Crystal; Symmetry; Case; Functional; Remark; Result; lab value
SnGeO4; Cmmm; -; r2SCAN; -; K0 230 GPa; -
Heusler InMnPd2; -; -; r2SCAN; the magnetic order is undecided; magnetic moment 1.11 Bohr magnetons per atom; -
OsPS; P2_1/c; -; r2SCAN+rVV10; -; magnetic moment 0.00 Bohr magnetons per atom; -
Ni7Si; Fm-3m; -; r2SCAN; the crystal is unstable; exothermicity of reaction with solid S 1.14 eV per S atom; -
fcc Ir; Fm-3m; -; r2SCAN; -; "mass per unit volume 22.47 g/cm^3; E_compound − E_competing phases 0 meV/atom; E_coh per atom 7.12 eV atom⁻¹; N(EF) 0.87 per eV per atom"; density = 22.4 g/cm³ (298 K, rounded value), cohesive energy = 160 kcal/mol, or 6.94 eV per atom (fcc, heat of sublimation)
Fe11Si5; Pm-3m; -; PBEsol+DMFT at 600 K with a fixed double counting; -; "DMFT magnetic-ion character of the band-edge states (lesser of the two edge values, 0 if there is no gap or a broad band defines it) 0.00 %; mean long-time local moment on iron in dynamical mean-field theory 0.93 Bohr magnetons"; -
FeO; I4/mmm; -; r2SCAN+U; -; "mass per unit volume 5.75 g/cm^3; E_compound − E_competing phases 28 meV/atom"; FeO (wuestite, Fm-3m): density = 6 g/cm³
Ni2PdP; Cmcm; -; r2SCAN; -; calculated E_gap 0.00 eV; -
Mg8PdPt2; C2/m; -; r2SCAN; -; "shear modulus 25 GPa; E 67 GPa"; -
Co8HfMnTi2; R3m; -; r2SCAN; -; "shear modulus 70 GPa; E 185 GPa"; -
MnFeB3; Cmcm; u: 7.2, double counting: fixed, bands: pbesol, kelvin: 600; PBEsol+DMFT at 600 K with U = 7.2 eV and a fixed double counting; -; DMFT magnetic-ion character of the band-edge states (lesser of the two edge values, 0 if there is no gap or a broad band defines it) 0.00 %; -
Pd5In2Al; Pbam; -; r2SCAN; -; "mass per unit volume 10.28 g/cm^3; E_compound − E_competing phases 4 meV/atom; E_coh per atom 4.28 eV atom⁻¹; N(EF) 0.35 per eV per atom"; -
GeRb; P-43n; -; r2SCAN; -; "mass per unit volume 3.61 g/cm^3; E_compound − E_competing phases -117 meV/atom; E_coh per atom 2.59 eV atom⁻¹"; density = 3.63 g/cm³ (cubic)
Mg2O4Si; P-3m1; -; AFQMC on cohesion (against r2SCAN); -; ΔE_coh (AFQMC − DFT) -0.02 eV atom⁻¹; -
InNb3O9; P21; -; G₀W₀@HSE06; -; "min. Eg^dir (G0W0, HSE06 start) 4.97 eV; Eg^dir − Eg (HSE06+G0W0) 0.16 eV"; -
μ-Fe7Ta6; -; -; r2SCAN; -; "maximum local moment m_max 2.60 Bohr magnetons; magnetization 0.00 T; magnitude of the spin polarisation of the Fermi-level density of states 0.00 %; magnetic energy difference ΔE = E_other − EFM (lowest-energy other order) -16 meV per magnetic atom"; -
angelellite (As2Fe4O11); -; -; r2SCANh; -; ΔHf -1.62 eV atom⁻¹; -
AlH6LiNa2(100) surface; Fm-3m; -; r2SCAN; -; γ_surf 0.48 J/m^2; -
As2Ba2Ca2O; I4/mmm; -; the RPA on formation and cohesion (on r2SCAN's orbitals); -; "RPA cohesive energy 4.04 eV atom⁻¹; E_f (RPA) -1.92 eV atom⁻¹"; -
quadruple perovskite Cu3O12Ru4Sr; -; -; the RPA on formation and cohesion (on r2SCAN's orbitals); -; "RPA cohesive energy 4.53 eV atom⁻¹; E_f (RPA) -1.17 eV atom⁻¹"; -
Ga2Sr; P6/mmm; -; r2SCAN; -; K0 48 GPa; -
In5La; Immm; -; r2SCAN; -; mean atomic volume 26.7 A^3/atom; -
Cu13Ga2(11-3) surface; P-1; -; r2SCAN; -; γ_surf 1.38 J/m^2; -
Cs4KHg3F12; Im-3m; (210) surface; r2SCAN; -; work function Φ 5.75 eV; -